Calculated properties

## α-cristobalite SiO2(101) with 4.9 single silanols per nm², etch step (*NH)2(*O)SiF + HF(g) + H2O(g) → (*NH)2SiF2 + *OH + H2O(g) (HF breaking the Si-O back bond, with H2O as the proton's relay; NH in place of two of the site's O neighbours), 1.63 nm² cell
RPBE//r2SCAN+rVV10 results
remark: not checked against measurements
E_coads (both molecules before reaction, negative when bound): -0.69 eV
overall reaction energy (isolated reactants to isolated products): 0.19 eV
energy of the separated products relative to the separated reactants for the best site found: 0.09 eV
adsorbed product complex energy with respect to the isolated reactants: -0.15 eV
E_des of the gaseous product: 0.34 eV

## extra Ge atom in amorphous sp²-bonded BN, net charge +1, mean of per-cell minimum-energy sites
r2SCAN meta-GGA results
remark: this method missed its lab check; the glass is a bond-switching model; the guest binds to a flaw of the glass in some cells
dNN of Ge: 1.94 Å

## one F atom replacing one O atom in amorphous In-Ga-Zn oxide (In:Ga:Zn atomic ratio 10:1:1), 4-fold O site, pre-defect In–O distances 2.11/2.18/2.20/2.44 Å
DD-PBE0 results
remark: a learned potential made the glass; not checked against measurements; one site in one model
Fermi level, counted upwards from the conduction band minimum, at which the ion takes two electrons and parts into a neutral O vacancy and a distant ion (charge +1): 0.78 eV

## Si(110):H (1 H per topmost Si), ordered monolayer of the alkyne C20H38 (Si-H* + R-C≡CH → Si-CH=CHR*, R = octadecyl), areal density 4.79 nm⁻², 2-molecule supercell
BEEF-vdW on rev-vdW-DF2 geometries results
remark: not checked against measurements
ΔE_rxn per molecule (vs uncoated surface + gas, negative if favourable): -2.82 eV

## amorphous In-Ga-Zn oxide (In:Ga:Zn = 3:2:1), O atom (of a hydroxyl; neighbours Zn at 2.04 Å (which has 5 O), Zn at 2.15 Å (3 O), In at 2.51 Å (6 O); H at 0.993 Å; 0.99 Å from the defect) at interstitial H (charge -1; as a hydroxyl; nearest metals Zn at 2.2 Å, Zn at 2.4 Å, Zn at 2.5 Å, In at 3.0 Å and In at 3.1 Å)
HSE06 ΔSCF on r2SCAN geometries results
remark: a learned potential made the glass; the structure isn't a minimum in HSE06; it may ionize in a larger cell; metals trap two of the electrons, and in HSE06 such forms are almost never as stable as charge +1; without the cell's charged background, about 0.2 eV higher per unit of positive charge
ΔEB(O 1s) with respect to the pristine-film O average: 0.49 eV

## O_i near the m-HfO2(001)/a-SiO2 interface, 0.3 Å into the monoclinic HfO2 from interface 2, bonded to 2 Si at charge +2, bonded to 2 Si at charge -2
HSE06 hybrid DFT results
remark: one site in one model; the defect moves or rebonds away from this site; this method missed its lab check; includes rebonding
total mass-weighted displacement, 0/-2: 9.5 amu^½ Å

## TiN(111)/o-Hf0.5Zr0.5O2/TiN(111) heterostructure with extra O at an areal density of 5.6 nm⁻², Ti atom (bonded to 3 N at 2.08 to 2.09 Å and 2 O at 2.17 to 2.28 Å; 3.3 Å from the defect's centre; in the electrode's outer plane that the polarization points towards) at H on O's site (1.9 Å into the orthorhombic Hf0.5Zr0.5O2 from the electrode's outer plane that the polarization points towards) in a stack
LAK ΔSCF on r2SCAN geometries results
remark: atoms' shifts narrowly missed their lab check; one small model of the interface; the oxide has a head-to-head domain wall
Ti 2p chemical shift relative to the same atom in the absence of the defect: -0.12 eV

## InGaZnO4 (P2/m), N_{O}-V_{Zn}, cations ordered, O site, first shell of 2 Ga + 2 Zn with mean distance 1.99 Å, m_tot = 1 μB at q = +2 and 2 μB at q = +1, metastable (not lowest-energy) state at q = +2
DD-r2SCAN results
remark: the same atoms are lower as another defect
offset ΔQ of the potential energy curve minima for charge states +2 and +1: 5.55 amu^½ Å
maximum atomic displacement between charge states +2 and +1: 0.48 Å

## near-interface O vacancy at SiO2 on fully relaxed Si0.75Ge0.25(001), 3.1 Å deep in amorphous SiO2 from interface 1, site coordinated to 2 Si, EF = 0 measured from the Si0.75Ge0.25 VBM, molecular O2 reference
HSE06 hybrid DFT results
remark: one site in one model; not converged with the cell's size; not checked against measurements
formation energy of the +2 charge state: 8.45 eV

## amorphous In-Ga-Zn-O (In:Ga:Zn = 1:4:1), O atom (bonded to 3 Ga at 1.87 to 1.90 Å), no defects, quench #8
HSE06 on r2SCAN geometries results
remark: such values missed their lab check; a learned potential made the glass
¹⁷O quadrupole coupling constant (C_Q): 6.74 MHz

## bare bixbyite In2O3(111), surface O atom (bonded to In, and to C of the adsorbate; 1.0 Å above the adsorbate-free surface's top heavy atom) beside intact adsorbed HCOOH, coverage 0.56 per nm²
r2SCAN+rVV10 results
remark: at best metastable, as a reacted form is lower; a bond of the surface opens
bond distance R(O–In): 2.08 Å
oxygen–carbon bond distance to the adsorbate: 1.36 Å

## monoclinic HfO2, Ca_{Hf}-Nb_{Hf}, minimum-energy configuration at every charge state
HSE06 hybrid DFT results
remark: not checked against measurements
change in defect formation energy at -1.5% volumetric strain under hydrostatic deformation, charge state -1, Fermi level at the VBM: 78 meV
change in defect formation energy at +1.5% volumetric strain under hydrostatic deformation, charge state -1, Fermi level at the VBM: -74 meV
formation energy at -2% (001) biaxial strain relative to the unstrained crystal, charge state -1, Fermi level at the valence band maximum: 242 meV
formation energy at +2% (001) biaxial strain relative to the unstrained crystal, charge state -1, Fermi level at the valence band maximum: -250 meV
change in defect formation energy at -1% strain under uniaxial stress along [100], charge state -1, Fermi level at the VBM: 69 meV
change in defect formation energy at +1% strain under uniaxial stress along [100], charge state -1, Fermi level at the VBM: -74 meV

## bismuth-doped 4H-SiC (P6_3mc) with [Bi_Si] = 3.8×10²⁰ cm⁻³ (0.781% of that sublattice), dopants: neutral and periodic, site: quasi-cubic, neighbors: 4 C, lattice: undoped r2SCAN, site symmetry: 3m, SOC: off
TASK on r2SCAN geometries results
remark: not checked against measurements; another form is close in energy, and other methods may prefer it
dopant-induced shift of the lowest split conduction-band-edge level in the minority spin channel: -0.292 eV
spectral weight of the lowest minority-spin CBM-derived level: 13 %
energy shift on doping of the second-lowest component of the split conduction band minimum in the minority-spin channel: -0.022 eV
minority-spin spectral weight of the second-lowest level of the split conduction band edge: 66 %
shift upon doping of the third-lowest split CB-edge level, spin-minority: 0.093 eV
spectral weight of level 3 (third-lowest in energy) of the split conduction band edge, minority spin: 18 %

## amorphous In-Ga-Zn-O (In:Ga:Zn = 4:1:1), In atom (bonded to 6 O; 3.99 Å from the defect) at an O vacancy holding one H (charge -1; as H on metal; the missing O was bonded to 1 In and 2 Ga; nearest metals Ga at 1.6 Å, In at 1.7 Å, Ga at 2.1 Å, In at 3.5 Å and In at 3.6 Å)
LAK on r2SCAN geometries results
remark: such values missed their lab check, which had only other elements; a learned potential made the glass; it may ionize in a larger cell; metals trap two of the electrons, and in HSE06 such forms are almost never as stable as charge +1; the sign means little, as η is near 1
¹¹⁵In quadrupolar coupling constant C_Q: -204 MHz

## ZrC (Fm-3m), Si on C's site
PBEsol on r2SCAN geometries results
remark: not checked against measurements
heat of solution of silicon (references: bulk Si, diamond-phase carbon): 2.37 eV

## thermal ALD of MoSi2 on Si-terminated hexagonal MoSi2(10-11) from Mo((CH3)3CN)2(N(CH3)2)2, then Si3H8, doses: 10 Pa for 2 s then 100 Pa for 10 s, with 5 s purges
a mean-field microkinetic model on RPBE//rev-vdW-DF2 (worse than guessing on published processes) results
remark: this model missed its lab check; growth from the precursor alone may be false; the model has no sink for the precursor's carbon, so any that stays limits growth; saturation is unsure, as dense layers rebuild the surface; no growth of MoSi2; that may be false, as this functional puts deposition too far uphill
net growth per cycle (GPC) of Mo at 400 °C: 0.00 atoms/nm²
net growth per cycle (GPC) of Si at 400 °C: 0.00 atoms/nm²

## decomposition of surface-bound CH3CH2OH to surface-bound CH3CH2O and H on Mo(110) with 10.7 coadsorbed CO per nm², in-plane cell area 1.12 nm²
r2SCAN+rVV10//rev-vdW-DF2 results
remark: the same calculation in rev-vdW-DF2 missed its lab check on clean surfaces' barriers; any barrier to entering the layer is left out
transition-state level on the energy profile, with the gas-phase reactant as zero: -0.32 eV

## interstitial In near the interface of amorphous Al2O3 on amorphous InGa3Zn2O8, 3.8 Å into the amorphous InGa3Zn2O8 from interface 1, bonded to 5 O at charge +3
TASK results
remark: one site in one model; shallow levels aren't counted; includes a wider rearrangement of the stack; the defect moves or rebonds away from this site
stable charge state q for any EF in the a-InGa3Zn2O8 gap: 3 e

## Ga on As's site near the interface of Al2O3 on cation-terminated In0.5Ga0.5As(001), 0.7 Å into the In0.5Ga0.5As from interface 2, the lower cation-terminated (001) face of In0.5Ga0.5As against Al2O3, at a site bonded to 2 Ga + 2 In
HSE06 hybrid DFT results
remark: one site in one model; includes a wider rearrangement of the stack; the defect moves or rebonds away from this site; not converged with the cell's size; this method missed its lab check; includes rebonding
total mass-weighted displacement, +2/0: 10.2 amu^½ Å

## TS of the protolysis B(CH3)3(g) + CH3OH(g) → B(CH3)2(OCH3)(g) + CH4(g), on the singlet surface
ωB97X-D3(BJ) results
imaginary frequency ν‡ (absolute value): 1374 cm⁻¹
internuclear distance R(B–H) of the additional bond between the two reactant fragments: 1.44 Å
Mayer bond order (MBO) of the additional B–H bond linking the reactants: 0.17
sum of Hirshfeld atomic charges Σq over the fragment from reactant 1: -0.08 e

## amorphous In-Zn oxide (In:Zn = 1:5), O atom (neighbours Zn at 1.94 Å (which has 4 O), Zn at 1.95 Å (3 O), Zn at 2.02 Å (4 O), Zn at 2.11 Å (4 O); 3.54 Å from the defect) at an O vacancy holding one H (charge -1; as H on metal; the missing O was bonded to 1 In and 3 Zn; nearest metals Zn at 1.9 Å, Zn at 2.0 Å, Zn at 2.1 Å, In at 2.6 Å and Zn at 3.1 Å)
LAK on r2SCAN geometries results
remark: such values missed their lab check; a learned potential made the glass; metals trap two of the electrons, and in HSE06 such forms are almost never as stable as charge +1
¹⁷O quadrupole coupling constant (C_Q): -1.98 MHz
electric field gradient asymmetry parameter: 0.81

## a-In-Zn-O (cation ratio In:Zn = 1:3), Zn atom (neighbours O at 1.86, 1.87 and 1.94 Å; nearest metal Zn at 3.03 Å; 2.13 Å from the defect) at an O vacancy (charge +2; the missing O was bonded to 1 In and 3 Zn; nearest metals Zn at 2.1 Å, Zn at 2.1 Å, In at 2.5 Å, Zn at 2.8 Å and In at 3.3 Å)
LAK on r2SCAN geometries results
remark: such values missed their lab check; a learned potential made the glass
⁶⁷Zn quadrupolar coupling constant C_Q: 53.5 MHz
electric field gradient asymmetry parameter: 0.41

## GaP (F-43m) with Mg on 6.25% of the Ga sites (1.5×10²¹ cm⁻³), periodic array of neutral dopants, at the undoped r2SCAN lattice, no spin-orbit coupling
HSE06 on r2SCAN geometries results
remark: not checked against measurements
Fermi energy below the valence band edge for jellium doping of the pure host to the same hole density: 0.346 eV

## CoTi (Pm-3m), C at a vacancy trap on the Ti sublattice, C with 2 Co and 4 Ti neighbors, one Co having left its site to become an antisite on the Ti sublattice
PBEsol on rescaled r2SCAN geometries results
remark: not checked against measurements; run without spin, though r2SCAN and PBEsol would make the crystal ferromagnetic; the whole cell distorts, so it may depend much on the cell's size; the whole cell distorts around the lone vacancy, so it may depend much on the cell's size; a site further from the vacancy may bind it more; the lone vacancy reconstructs, with one Co atom moved from its own site to a site of Ti
binding energy of interstitial carbon to the vacancy excluding ZPE (positive for attraction): 0.13 eV
C–vacancy binding energy (relative to interstitial C, positive for attraction, with r2SCAN ZPE correction): 0.13 eV